DFT results

Compound & Symmetry & Method & Mean electron mass [electron masses] \\
\hline
NaAcS$_2$O$_8$ & P-1 & r²SCAN & 0.49 \\
CaBiVO5 & P21/c & r²SCAN & 7.60 \\
ZnDyCsS$_3$ & Cmcm & r2SCAN+rVV10 & 0.63 \\
GdSbTe3 & R3m & r2SCAN+rVV10 & 0.66 \\
LaLiGeO$_4$ & Pbcn & r²SCAN & 0.60 \\
Na$_2$KPS$_4$ & I-42m & r2SCAN+rVV10 & 0.70 \\
Bi$_2$Tl$_3$SbSe$_6$ & C2/m & r2SCAN+rVV10 & 0.13 \\
C$_2$H$_6$KO$_6$P & P2$_1$/c & r2SCAN+rVV10 & 17.00 \\
AlTa$_3$P$_6$O$_{24}$ & R3 & r²SCAN & 6.30 \\
KCaZnF6 & Imma & r²SCAN & 8.10 \\
NaB$_3$H$_8$ & Pmn2$_1$ & r2SCAN+rVV10 & 1.90 \\
Li$_2$B$_3$O$_4$F$_3$ & P2$_1$2$_1$2$_1$ & r²SCAN & 0.73 \\
PdBiAgSe$_3$ & P2$_1$2$_1$2$_1$ & r2SCAN+rVV10 & 0.51 \\
C$_{13}$H$_{16}$N$_2$O$_3$Pd & P-1 & r2SCAN+rVV10 & 6.50 \\
BiSr$_4$PO & I4mm & r2SCAN+rVV10 & 0.30 \\
LiH$_3$Se$_2$O$_6$ & Pc & r²SCAN & 2.70 \\
C$_{36}$H$_{34}$CoN$_2$O$_6$ & P-1 & r2SCAN+rVV10 & 2.70 \\
LiSnN$_3$H$_6$ & P2$_1$/c & r2SCAN+rVV10 & 0.87 \\
C$_5$H$_8$N$_2$O & P-1 & r2SCAN+rVV10 & 3.50 \\
CsRbBi & R3m & r2SCAN+rVV10 & 0.33 \\
InSc$_2$Na$_3$S$_6$ & C2/m & r²SCAN & 0.80 \\
ZrBa$_2$H$_8$ & Pnma & r²SCAN & 2.50 \\
Cu$_2$BiGdO$_2$Se$_2$ & P4mm & r²SCAN & 0.22 \\
SrCaZnSb2 & Cmc21 & r2SCAN+rVV10 & 0.30 \\